Calculated properties

Sr2HgGe (P4/mmm), P4/mmm order with 33% unlike pairs | DFT-HSE06 (remark: doubtful: it includes the strain energy of another functional's geometry) | relative energy vs. Fm-3m ordering: -43.79 meV atom⁻¹
Sc2RuAu (Pm-3m) | DFT-PBEsol (remark: doubtful) | relative energy vs. Fm-3m ordering: -50.69 meV atom⁻¹
Sr2TiRuO6 (P4/mmm), P4/mmm order with 67% unlike pairs | DFT-PBEsol (remark: doubtful) | relative energy vs. Fm-3m ordering: 0.141 meV atom⁻¹
TiTa2Mo (P4/mmm) | PET-MAD-S 1.6 (machine-learned potential) | relative energy vs. Fm-3m ordering: -7.362 meV atom⁻¹
MgSnF6 (magnesium hexafluorostannate) (P4/mmm), P4/mmm order with 33% unlike pairs | DFT-r2SCAN | relative energy vs. Fm-3m ordering: 282.4 meV atom⁻¹
MgNi2Ga (P42/mmc) | optB86b-vdW (remark: doubtful: it includes the strain energy of another functional's geometry) | relative energy vs. Fm-3m ordering: 18.40 meV atom⁻¹
TiCo2Ge (P42/mmc) | r2SCAN+rVV10 (remark: doubtful: it includes the strain energy of another functional's geometry) | relative energy vs. Fm-3m ordering: 217.7 meV atom⁻¹
VCo2Ga (P4/mmm), P4/mmm order with 33% unlike pairs | RPA@PBEsol (remark: doubtful: it includes the strain energy of another functional's geometry) | relative energy vs. Fm-3m ordering: 84.21 meV atom⁻¹
Ba2InBiO6 (P4/mmm), P4/mmm order with 33% unlike pairs | PET-OMat-S+D3(BJ) (machine-learned potential) | relative energy vs. Fm-3m ordering: 29.70 meV atom⁻¹
VRu2Ga (P42/mmc) | BLYP (remark: doubtful: it includes the strain energy of another functional's geometry) | relative energy vs. Fm-3m ordering: 53.39 meV atom⁻¹
Sr6AlGaO2 (P4/mmm), P4/mmm order with 33% unlike pairs | DFT (LDA) (remark: doubtful: it includes the strain energy of another functional's geometry) | relative energy vs. Fm-3m ordering: -0.552 meV atom⁻¹
Cs2LuInI6 (P4/mmm), P4/mmm order with 67% unlike pairs | DFT-PBEsol | relative energy vs. Fm-3m ordering: 35.63 meV atom⁻¹
ordered Mg0.5Zn0.5Pd (P4/mmm), P4/mmm order with 67% unlike pairs | SevenNet-0 (machine-learned potential) (remark: doubtful: the cells may differ in a second way, such as a distortion that only some of them made, so their differences needn't come from the stated change) | relative energy vs. Fm-3m ordering: -0.566 meV atom⁻¹
InFeIr2 (Pm-3m) | DFT-r2SCAN (remark: doubtful: it includes the strain energy of another functional's geometry) | relative energy vs. Fm-3m ordering: -22.22 meV atom⁻¹
Ti2MnFe (P4/mmm), P4/mmm order with 67% unlike pairs | PET-OMat-S (machine-learned potential) | relative energy vs. Fm-3m ordering: -2.265 meV atom⁻¹